Within PBEsol, Ti$_{4}$TaC$_{4}$ in I4/m is found to have a DOS near E$_{F}$ (about ±0.2 eV) of 0.410 states/eV per atom, a Hill-averaged shear modulus G$_{H}$ of 163.1 GPa, a VRH Young's modulus of 396.5 GPa, an elastic constant C$_{11}$ of 487.9 GPa, an elastic constant C$_{12}$ of 95.67 GPa and an elastic constant C$_{13}$ of 108.9 GPa.
Within PBEsol, Au$_{2}$AgZn in R$\bar{3}$m (fixed Au$_{2}$AgAl cell) is found to have a DOS near E$_{F}$ (about ±0.2 eV) of 0.289 states/eV per atom, a Fermi-surface average of v$_{F}$ of 10.43 10⁵ m/s, a direction-averaged Drude plasma frequency of 7.803 eV, an unscreened plasma energy in the basal plane of 7.443 eV, an intraband plasma frequency ω$_{p}$ (E ∥ c) of 8.476 eV and an orientationally averaged ρλ figure of merit of 10.13 10⁻¹⁶ Ω m².
Within rev-vdW-DF2, Heusler MnIr$_{2}$Ga is found to have a DOS near E$_{F}$ (about ±0.2 eV) of 0.648 states/eV per atom, a Fermi-surface average of v$_{F}$ of 2.654 10⁵ m/s, a spin polarization near the Fermi level of 93.99 % and a largest on-site spin moment of 3.332 Bohr magnetons.
YCuSn in P6$_{3}$mc was studied in HSE06, where its DOS near E$_{F}$ (about ±0.2 eV) equals 0.111 states/eV per atom.
Within PBEsol, MoCu in P4/mmm is found to have a DOS near E$_{F}$ (about ±0.2 eV) of 0.694 states/eV per atom, a Fermi-surface average of v$_{F}$ of 5.774 10⁵ m/s, a Hill-averaged shear modulus G$_{H}$ of 62.25 GPa, a VRH Young's modulus of 170.8 GPa, an elastic constant C$_{11}$ of 385.6 GPa and an elastic constant C$_{12}$ of 133.0 GPa.
V$_{3}$WSi$_{2}$C$_{2}$ in P3m1 (fixed V$_{3}$WAl$_{2}$C$_{2}$ cell) was studied in r²SCAN+SOC, where its DOS near E$_{F}$ (about ±0.2 eV) equals 0.791 states/eV per atom.
PdCu4In in F-43m was studied in r2SCAN, where its DOS near E$_{F}$ (about ±0.2 eV) equals 0.308 states/eV per atom, its direction-averaged Drude plasma frequency equals 5.228 eV and its orientationally averaged ρλ figure of merit equals 13.43 10⁻¹⁶ Ω m².
Ba$_{2}$Ag in P$\bar{3}$m1 was studied in LDA, where its DOS near E$_{F}$ (about ±0.2 eV) equals 0.953 states/eV per atom and its Fermi-surface average of v$_{F}$ equals 3.853 10⁵ m/s.